Computed values

compound, space group, method, result
HfTi3N4, Cmmm, r²SCAN, cell volume per atom 10 Å^3/atom
L12 In3U, -, r²SCAN, compression modulus 69 GPa
Pt4Th3, "R-3, #148", r²SCAN, magnetic moment 0.0 μ_B/atom
(011) Ti5ON4 surface, "Immm, #71", r²SCAN, vacuum work function 3.1 eV